DFT results

Hf2IrAl3 [P63/mmc], Pd substituting for Ir, 1 in 6 / GAM / density of states within about 0.4 eV of the Fermi energy 0.795 states/eV per atom